r2SCAN ΔSCF on r2SCAN+rVV10 geometries predicts that a Ti atom (in Cl3Ti; bonded to 3 Cl, and to S of the surface) of the adsorbed product of the step S-H* + TiCl4 → S-TiCl3* + HCl on zinc-blende ZnS(110), with one H2S for each top Zn, a third of them split into SH and H (coverage 0.82 per nm²) (remark: its lab check passed, but had no case like this; the surface is metastable, as it has a lower form; its calibration, in a metal, may not carry over; the product may have lower forms; less sure, as electrons probably drifted into a level that the hole pulls down; less sure for a transition metal in a compound) has a BE(Ti 2p3/2) relative to E_vac of the surface prior to adsorption (single-line experimental calibration) of 461.75 eV.
LAK ΔSCF on r2SCAN geometries gives a Ti atom (bonded to 4 N at 1.94 to 2.14 Å and 1 O at 2.23 Å; 2.8 Å from the defect's centre; in the electrode's outer plane) at Al on N's site (2.0 Å into the amorphous SiO2 from the electrode's outer plane) in a stack of amorphous SiO₂ sandwiched between TiN(001) electrodes with 1.7 additional O atoms/nm² (remark: atoms' shifts narrowly missed their lab check; one small model of the interface; atoms move off their sites) a Ti 2p3/2 BE (vs. E_F, calibrated to one measured line) of 454.99 eV and a Ti 2p core-level shift relative to the mean binding energy inside the defect-free electrode of 0.02 eV.
PBEsol ΔSCF on r2SCAN+rVV10 geometries predicts that a Ti atom (in C12H30N3Ti; bonded to 3 N, and to O of the surface) of the adsorbed product of the step O-H* + Ti(NEt2)4 → O-Ti(NEt2)3* + HNEt2 on OH-terminated anatase TiO₂(001) (4.7 terminal OH nm⁻²) (adsorption density 0.78 nm⁻²) (remark: its lab check passed, but had no case like this; the real surface's full reconstruction is left out; its calibration, in a metal, may not carry over; the product may have lower forms; less sure for a transition metal in a compound) has a BE(Ti 2p3/2) relative to E_vac of the surface prior to adsorption (single-line experimental calibration) of 460.49 eV.
RPBE ΔSCF on r2SCAN+rVV10 geometries predicts that a surface Ti atom (bonded to 5 N, and to F of the adsorbate; 0.1 Å below the adsorbate-free surface's top heavy atom; one of 4 alike) beside the adsorbed product of the step WF5* → WF4* + F* (earlier: WF6 dissociates at its bond to F) on bare TiN (100) substrate (adsorption density 0.86 nm⁻²) (remark: its lab check passed, but had no case like this; its calibration, in a metal, may not carry over; the product may have lower forms) has a Ti 2p3/2 core-level binding energy relative to E_F (calibrated against one experimental peak) of 454.82 eV.
r2SCAN ΔSCF on r2SCAN+rVV10 geometries gives a surface Ti atom (bonded to H and 7 Si, and to Si of the adsorbate; 0.1 Å above the adsorbate-free surface's top heavy atom) beside intact adsorbed SiH3Cl on clean C54-TiSi₂(001) (adsorption density 0.64 nm⁻²) (remark: its lab check passed, but had no case like this; the thin slab distorts; the surface is metastable, as it has a lower form; its calibration, in a metal, may not carry over; at best metastable, as a reacted form is lower) a Ti 2p3/2 core-level binding energy relative to E_F (calibrated against one experimental peak) of 453.88 eV.
r2SCAN ΔSCF on r2SCAN+rVV10 geometries predicts that a Ti atom (bonded to 4 N, and to 2 O of the surface) of intact adsorbed Ti(NMe2)4 on Mo(110), with half a layer of O in threefold hollows (2×1) (coverage 0.89 per nm²) (remark: its lab check passed, but had no case like this; its calibration, in a metal, may not carry over; at best metastable, as a reacted form is lower; less sure for a transition metal in a compound) has a Ti 2p3/2 core-level binding energy relative to E_F (calibrated against one experimental peak) of 455.55 eV.
r2SCAN ΔSCF gives a Ti atom (bonded to 4 N at 1.98 to 2.17 Å and 2 O at 2.15 to 2.22 Å; 3.2 Å from the defect's centre; in the electrode's outer plane) at Al on N's site (2.1 Å into the amorphous Al2O3 from the electrode's outer plane) in a stack of amorphous Al₂O₃ sandwiched between TiN(001) electrodes with 5.2 additional O atoms/nm² (remark: atoms' shifts narrowly missed their lab check; one small model of the interface; the stack has a lower, rebuilt form; includes a wider rearrangement of the stack; atoms move off their sites) a Ti 2p3/2 BE (vs. E_F, calibrated to one measured line) of 455.44 eV and a Ti 2p core-level shift relative to the mean binding energy inside the defect-free electrode of 0.41 eV.